Crystal & Space group & Case & Theory & Theoretical band gap E$_g$ [eV] \\
\hline
SbSe2 & P-3m1 & sheet, 5 layers & HSE06+D3(BJ) & 0.00 \\